Ga2AlB3N6 (No. 156) by DFT (PBE) (remark: doubtful: it includes the strain energy of another functional's geometry) -> formation energy -0.39 eV/atom